Simulation summary

| Formula | Space group | Case | Functional | Remark | Result |
|---|---|---|---|---|---|
| non-crystalline SiO₂ carrying 4.1 OH per nm² of surface | - | O atom (in a molecule with no bond to the surface; bonded to H and C; accepting an H bond from O, donating an H bond to O) of intact adsorbed iPrOH, θ = 0.69 nm⁻² | r²SCAN ΔSCF on r²SCAN+rVV10 geometries | its lab check passed, but had no case like this; one small patch, and a learned potential made the glass; the surface is metastable, as it has a lower form | core-level O 1s binding energy (from the vacuum level of the adsorbate-free surface, calibrated to one measured line) 538.30 eV; core-level O 1s binding-energy shift (relative to the substrate's own line) 0.10 eV; initial-state part of the O 1s shift (relative to the substrate's own line) -0.16 eV; final-state (screening) part of the O 1s shift (relative to the substrate's own line) 0.26 eV |
| aqueous half-reaction [SnCl2(OH)4]²⁻ + 2 H⁺ + 2 e⁻ ⇌ [SnCl2(OH)2]²⁻ + 2 H2O | - | - | PBE0-D3(BJ)/SMD//B3LYP-D4 with no outer waters | the same calculation in ωB97M-V/SMD missed its lab check; the method's mean absolute error on like measurements is 0.38 V | standard reduction potential vs SHE 0.22 V |
| a-WO₃ with 4.1 OH/nm² (W native oxide model) | - | reaction O-H* + MoOCl4 → O-MoCl4(OH)*, 1.46 nm² periodic slab model | HSE06-D3(BJ)//r²SCAN+rVV10 | r2SCAN+rVV10 missed its lab check on barriers; one patch of a glass that a learned potential made; other bonds change too; the saddle may be that of another motion | activation barrier (from the adsorbed state) 1.00 eV; transition-state energy (relative to the separated reactants) -0.12 eV |
| amorphous In-Ga-Zn oxide (In:Ga:Zn = 5:1:6) | - | O atom (bonded to 1 In and 3 Zn at 1.93 to 2.21 Å), defect-free, quenched sample 4 | LAK on r²SCAN geometries | such values missed their lab check; a learned potential made the glass | quadrupole coupling C_Q of ¹⁷O 3.00 MHz |
| AlN(10-10), with one OH on each top Al and one H on each top N, after adsorbing 2.2 HCl per nm² | - | removal of one surface atom as NH3(g), in-plane supercell area: 0.93 nm2 | RPBE//r²SCAN+rVV10 | not checked against measurements; a rebuilt layer, which a real surface needn't reach; an upper bound; the starting surface has a lower form | removal energy (at the easiest site found, with any ligands taken from the surface) 1.19 eV |
| PF₃⁻ formation via Mo atom loss upon electron attachment to gas-phase Mo(PF₃) | - | - | r²SCAN-D4//ωB97X-D3(BJ) | not checked against measurements; a ground state's spin is unsure | thermochemical threshold energy at 0 K 0.35 eV |
| Cu in place of one Ni atom 4.2 Å below the Al/Ni-terminated NiAl(110) surface | - | - | rev-vdW-DF2 | this method missed its lab check on pure metals | substitution energy (Cu taken from solid Cu, Ni returned to ferromagnetic solid Ni) 0.85 eV |
| [Co(C₆H₅O₇)(H₂O)₃] dissolved in water | - | octahedral, singlet, ligand bound by 1 alcohol O and 2 carboxyl O, protonated at carboxyl O; ligand, in any protonation state: citrate | ωB97M-V/SMD//B3LYP-D4 with 12 explicit outer waters | - | total intrinsic atomic orbital charge on the outer waters 0.18 e |
| Nb₂AlC MAX phase | - | r2SCAN lattice parameters and atomic positions | DFT-r2SCAN | - | ballistic conductance per area (across the (0001) plane) 0.259 ×10¹⁵ S/m²; ballistic conductance per area (across the (10-10) plane) 0.663 ×10¹⁵ S/m²; ballistic conductance per area (across the (11-20) plane) 0.673 ×10¹⁵ S/m²; ballistic conductance per area (across the (10-11) plane) 0.656 ×10¹⁵ S/m² |
| a free-standing (101) film of 10 cation layers cut from tetragonal (P42/nmc) HfO2 | - | indexed on a 3.6 × 3.6 × 5.2 Å cell, bare | r²SCAN+rVV10 | this method missed its lab check | change from the bulk in the spacing between cation layers 1 and 2 (counted from the surface, mean of both faces) -1.9 %; change from the bulk in the spacing between cation layers 2 and 3 (counted from the surface, mean of both faces) -0.2 %; change from the bulk in the spacing between cation layers 3 and 4 (counted from the surface, mean of both faces) 0.0 %; change from the bulk in the spacing between cation layers 4 and 5 (counted from the surface, mean of both faces) 0.0 %; change from the bulk in the spacing between cation layers 5 and 6 (counted from the surface, mean of both faces) 0.1 % |
| Si + Re system (two neutral atoms in free space) | - | lowest potential curve found, separated-atom asymptote set to zero | scalar-relativistic r²SCAN | not checked against measurements | interaction energy (0.25 Å apart) 9799.4 eV; interaction energy (0.3 Å apart) 6239.1 eV; interaction energy (0.35 Å apart) 4179.3 eV; interaction energy (0.4 Å apart) 2907.7 eV; interaction energy (0.45 Å apart) 2067.9 eV; interaction energy (0.5 Å apart) 1490.2 eV |
| β-Si3N4 | P63/m | Sn on Si's site, charge -2, Sn relaxed off the site, like an interstitial beside a vacancy | PBEsol (partly with r²SCAN force constants) + T-matrix | not checked against measurements; the defect's scattering is probably a little low; a weak resonance can come from the cell's size; this method makes the pure crystal's conductivity far too high | resonant phonon-scattering frequency 3.0 THz |